First-principles data

Calculations on a Ga(Ge) center (site 3 of 3) in La2Pt3AgGe4 [C222] (sublattice concentration 1/12) with HSE06 yield a substitution energy of 0.09 eV.
Calculations on an Y(Sr) center in Sr2TiAlO6 [Fm-3m] (sublattice concentration 1/8) with HSE06 yield a substitution energy of -3.93 eV.
With PET-OMat-S+D3(BJ) (machine-learned potential), we obtain for a Rh(Si) center (site 2 of 2) in 4H-SiC (sublattice concentration 1/16) a substitution energy of 4.21 eV.
Calculations on an As(Si) center (site 2 of 2) in Ca2AgSi3 [Fmmm] (sublattice concentration 1/12) with r2SCAN-L (remark: doubtful: it includes the strain energy of another functional's geometry) yield a substitution energy of -0.21 eV.